Cd5ZnTeS3Se2 (Cm)
functional: HSE
crystallographic density D$_{x}$: 5.157 g/cm3
nearest-neighbor distance averaged over all atoms: 2.534 Å
unit-cell parameter a: 22.15 Å
b-axis length: 4.233 Å
lattice parameter c: 6.930 Å
β (conventional cell): 90.06 degrees

trigonal thallium copper oxide TlCu$_{3}$O$_{2}$ (P-3m1)
functional: HSE
crystallographic density D$_{x}$: 6.614 g/cm3
nearest-neighbor distance averaged over all atoms: 2.079 Å
unit-cell parameter a: 5.433 Å
average nearest-neighbor distance at the 18-coordinate Tl site: 3.403 Å

ScAlSi (I4/mmm)
functional: r²SCAN
crystallographic density D$_{x}$: 3.216 g/cm3
nearest-neighbor distance averaged over all atoms: 2.695 Å
unit-cell parameter a: 3.896 Å
lattice parameter c: 13.61 Å
average nearest-neighbor distance at the 9-coordinate Si site: 2.731 Å

hexagonal yttrium aluminum germanide YAlGe (P-6m2)
functional: r²SCAN
crystallographic density D$_{x}$: 5.046 g/cm3
nearest-neighbor distance averaged over all atoms: 2.674 Å
unit-cell parameter a: 4.209 Å
lattice parameter c: 4.043 Å
average nearest-neighbor distance at the 3-coordinate Ge site: 2.430 Å

orthorhombic yttrium copper hafnium sulfide YCuHfS$_{4}$ (Imma)
functional: r²SCAN
crystallographic density D$_{x}$: 5.061 g/cm3
nearest-neighbor distance averaged over all atoms: 2.422 Å
unit-cell parameter a: 7.431 Å
b-axis length: 7.593 Å
lattice parameter c: 10.68 Å
average nearest-neighbor distance at the 6-coordinate Y site: 2.703 Å

hexagonal zinc oxide (P6$_{3}$mc)
functional: r²SCAN
crystallographic density D$_{x}$: 5.725 g/cm3
nearest-neighbor distance averaged over all atoms: 1.971 Å
unit-cell parameter a: 3.226 Å
lattice parameter c: 10.47 Å
average nearest-neighbor distance at the 4-coordinate Zn site: 1.972 Å
lab value: ZnO (zincite, P63mc): density = 5.675 g/cm³ (298 K, theoretical, from X-ray diffraction)

tetragonal rubidium sulfide (P4$_{2}$/mnm)
functional: HSE
crystallographic density D$_{x}$: 2.365 g/cm3
nearest-neighbor distance averaged over all atoms: 3.263 Å
unit-cell parameter a: 7.400 Å
lattice parameter c: 5.206 Å
average nearest-neighbor distance at the 3-coordinate Rb site: 3.264 Å
lab value: Rb2S (cubic, Fm-3m): density = 2.91 g/cm³ (298 K)

tetragonal Ba-Zn-Al compound Ba$_{4}$ZnAl (P4/mmm)
functional: r²SCAN
crystallographic density D$_{x}$: 3.950 g/cm3
nearest-neighbor distance averaged over all atoms: 3.527 Å
unit-cell parameter a: 4.180 Å
lattice parameter c: 15.44 Å
mean distance between the Ba site and its first-shell neighbors: 4.013 Å

tetragonal Zr-Pd-Ag compound Zr$_{4}$PdAg$_{3}$ (P4/mmm)
functional: r²SCAN
crystallographic density D$_{x}$: 8.555 g/cm3
nearest-neighbor distance averaged over all atoms: 2.979 Å
unit-cell parameter a: 3.031 Å
lattice parameter c: 16.80 Å
mean distance between the Zr site and its first-shell neighbors: 3.105 Å

cubic Hf-Ag-Zn compound HfAgZn$_{2}$ (Fm-3m)
functional: r²SCAN
crystallographic density D$_{x}$: 10.61 g/cm3
nearest-neighbor distance averaged over all atoms: 2.768 Å
unit-cell parameter a: 6.392 Å
average nearest-neighbor distance at the 8-coordinate Hf site: 2.768 Å

cubic Mn-Cu compound Mn$_{3}$Cu (Pm-3m)
functional: GGA-PBEsol
crystallographic density D$_{x}$: 8.975 g/cm3
nearest-neighbor distance averaged over all atoms: 2.463 Å
unit-cell parameter a: 3.483 Å
average nearest-neighbor distance at the 12-coordinate Cu site: 2.463 Å

B1 zirconium nitride, -0.8% biaxial strain in the (110) plane
functional: r²SCAN
crystallographic density D$_{x}$: 7.318 g/cm3
nearest-neighbor distance averaged over all atoms: 2.275 Å
shortest N–X distance (X in the first shell): 2.275 Å
distance from N to its farthest first-shell neighbor: 2.291 Å
lattice strain perpendicular to the (110) planes: 0.615 %
lab value: unstrained ZrN (NaCl type, Fm-3m): density = 7.349 g/cm³ (X-ray density)